Simulation summary

CuAuCdGeS3Te (P1), at 4 GPa
functional: HSE06
cell volume per atom: 21.9 A^3/atom

yttrium indium aluminum nitride YIn₂AlN₄ (Cmmm, orthorhombic)
functional: r2SCAN
ρ_calc: 6.930 g/cc
average nearest-neighbor distance ⟨dNN⟩: 2.204 angstrom
lattice parameter a: 6.491 angstrom
unit-cell edge length b: 9.065 angstrom
unit-cell parameter c: 3.271 angstrom
average of the 6 shortest interatomic distances from the Y site: 2.414 angstrom

Ge₃C (R-3m, rhombohedral)
functional: MACE-MPA-0 (machine-learned potential)
remark: without LO-TO splitting
highest Γ-point phonon frequency: 505 cm-1

lanthanum silver oxide La₃AgO₆ (P2/m, monoclinic)
functional: r2SCAN
remark: doubtful
me*: 1.59 mₑ